Calculated properties

formula & case & theory & remark & NH2-radical binding energy (bound if >0), q = 0 before and after binding [eV] & binding energy (positive if bound) relative to a free NH2 radical (Fermi level at the VBM of Si0.75Ge0.25) [eV] & binding energy (positive if bound) relative to a free NH2 radical (Fermi level at mid-gap of Si0.75Ge0.25) [eV] & binding energy (positive if bound) relative to a free NH2 radical (Fermi level at the CBM of Si0.75Ge0.25) [eV] \\
\hline
a Si dangling bond (backed by two Ge and one Si) with added NH2 near the interface of HfO2/SiO2 on Si0.75Ge0.25(001) strained to Si & 0.6 Å into the Si0.75Ge0.25 from interface 4, the lower (001) face of Si0.75Ge0.25 against SiO2 & HISS & one site in one model; the site was built around H, so may be tight; a lower structure may be missing; the passivant also bonds to other atoms; not checked against measurements & 3.25 & 3.25 & 3.25 & 2.88 \\